Computed values

compound & symmetry & system & functional & remark & result \\
\hline
Sr2MnFeO6 & P4/mmm & +1.6% biaxial strain in the (100) plane & PBEsol & doubtful & spin polarisation near the Fermi level 31.47 % \\
CsCl-type GdCu & - & at 4 GPa & PBE & - & spin polarisation near the Fermi level 4.15 %; largest spin moment on one atom 6.811 μB \\